Calculated properties

transition state for diffusion of N into the Si-terminated hexagonal MoSi2(10-11) surface, 9.8 nitrogen adatoms per square nanometer (7 per cell), all left on the surface but the most weakly bound, which is between its best surface site and its best buried site no deeper than 2.15 Å / rev-vdW-DF2 (remark: the layer reconstructs the surface, and other reconstructions may be lower; a whole plane shifted sideways, so it may depend on the slab's size; the highest saddle may be that of a move along the surface) / maximum host displacement Δr$_{max}$ due to all N atoms in the cell 1.64 Å / total strain energy of the substrate in the simulation cell, arising from all its N atoms 6.71 eV
transition state for diffusion of B into the N-terminated ε-TaN(10-11) surface, B coverage 1.2 atoms/nm², between the most stable subsurface sites at depths of up to 2.15 Å and 2.15–4.3 Å / rev-vdW-DF2 (remark: the saddle leads to a state with a displaced host atom) / largest atomic displacement in the host lattice 1.11 Å / lattice distortion energy of the host 3.02 eV